DFT results

r²SCAN+rVV10 run on tetragonal In(001) on top of cubic PrCd(110) finished: interfacial work of separation = 1.73 J/m^2, smallest cross-interface atomic separation = 3.09 Å, work function difference (film minus the substrate) = 0.53 eV
r²SCAN+rVV10 run on hexagonal BN(0001) on top of tetragonal Ba3In2O6(001) finished: interfacial work of separation = 0.41 J/m^2, smallest cross-interface atomic separation = 2.82 Å, dipole-induced potential shift at the interface = -0.03 eV